Task: estimate the PBEsol+SOC result for a slab model of the (001) surface of HfNb₆Mo₂ (thickness ≈ 9 Å, indices referred to the ordered cell).
Answer: average DOS within approximately ±0.2 eV of the Fermi level 1.023 states/eV per atom

Task: estimate the HSE06 hybrid DFT result for the (100) surface of Y2Al3Si2 (C2/m) (14.9 Å film).
Answer: average DOS within approximately ±0.2 eV of the Fermi level 0.350 states/eV per atom